Simulation summary

[RPBE on rescaled r²SCAN geometries] Os-Al compound OsAl (Pm3̄m), freestanding nanowire (growth direction [111], diameter 0.96 nm), 28-atom Al₁₄Os₁₄ repeat unit, axial transport at 300 K (remark: not checked against measurements; functionals differ widely on its moments): G_ball = 6.98 G₀, area-specific ballistic conductance G_bal/A = 0.728 ×10¹⁵ S/m², bulk-normalized ballistic conductance per area = 0.537, electrical conductivity normalized to the bulk value for the same constant relaxation time = 0.173, relative contribution of the majority spin channel to the total ballistic conductance = 45 %
[RPBE on rescaled r²SCAN geometries] osmium silicide OsSi (Pm3̄m), freestanding nanowire (growth direction [111], diameter 0.94 nm), 28-atom Os₁₄Si₁₄ repeat unit, axial transport at 300 K (remark: not checked against measurements): G_ball = 6.89 G₀, area-specific ballistic conductance G_bal/A = 0.749 ×10¹⁵ S/m², bulk-normalized ballistic conductance per area = 1.51, electrical conductivity normalized to the bulk value for the same constant relaxation time = 0.441